With DFT (r2SCAN), we obtain for Ni₂Ru₄LuY₅ (I4/mmm) a formation energy per atom of -0.38 eV/atom.

With DFT (PBEsol), we obtain for Au₂Cu₂Pd (C2/m) a formation energy per atom of -0.07 eV/atom.

With PBEsol+D3(BJ), we obtain for SrAuP (Cmc21) (remark: doubtful: it includes the strain energy of another functional's geometry) a formation energy per atom of -0.81 eV/atom.

Calculations on PdPt₄Ti₅ (P4/mmm) with DFT (r2SCAN) yield a formation energy per atom of -0.88 eV/atom.

With r²SCAN+SOC, we obtain for PtCa₃Sr (Pm-3m) a formation energy per atom of -0.45 eV/atom.

Calculations on Al₃TeSe₃ (Pm) with PET-OMat-S (machine-learned potential) (remark: doubtful: it includes the strain energy of another functional's geometry) yield a formation energy per atom of -0.60 eV/atom.

Calculations on Zr2Ti2VN5 (I4mm) with PET-OMat-S (machine-learned potential) yield a formation energy per atom of -1.57 eV/atom.

Calculations on SnCu₄SiSe₂Te₄ (Cm) with DFT (PBEsol) yield a formation energy per atom of -0.11 eV/atom.

Calculations on Al₃Tm (Pm-3m) with DFT (r2SCAN) yield a formation energy per atom of -0.39 eV/atom.

Calculations on Pd₄Ti₂ZrSb₄ (I-42m) with PET-MAD-S 1.6 (machine-learned potential) yield a formation energy per atom of -0.67 eV/atom.

Calculations on BiSb₃Te₆ (P2₁/m) with MACE-MPA-0 (machine-learned potential) (remark: doubtful: it relaxed to a cell whose proportions differ from the given one's by over 8%) yield a formation energy per atom of -0.15 eV/atom.

With DFT (PBEsol), we obtain for La2Cu7AgSi4 (Cm) a formation energy per atom of -0.40 eV/atom.

Calculations on Bi₂Pd₄Sr (I4/mcm) with DFT (PBEsol) yield a formation energy per atom of -0.49 eV/atom.

Calculations on AlAu₂Ba₆ (Fmmm) with DFT (PBEsol) yield a formation energy per atom of -0.35 eV/atom.

Calculations on Cu₃VO₆ (Cmc2₁) with DFT (r2SCAN) yield a formation energy per atom of -1.29 eV/atom.

With MACE-MPA-0 (machine-learned potential), we obtain for CuNb₆AsP (P-6) a formation energy per atom of -0.38 eV/atom.